[HSE06] Zr2Fe3Ge (space group P63/mmc), neutral Zr-on-Fe antisite, 36-atom cell: density of states within about 0.4 eV of the Fermi energy = 0.480 states/eV per atom, spin polarisation near the Fermi level = -20.66 %, net magnetic moment of the simulation cell (spin only) = 28.56 μB, maximum local spin moment = 2.877 μB
[HSE06] FeGa5 (space group I4/mcm): density of states within about 0.4 eV of the Fermi energy = 0.315 states/eV per atom, spin polarisation near the Fermi level = -35.86 %, maximum local spin moment = 2.705 μB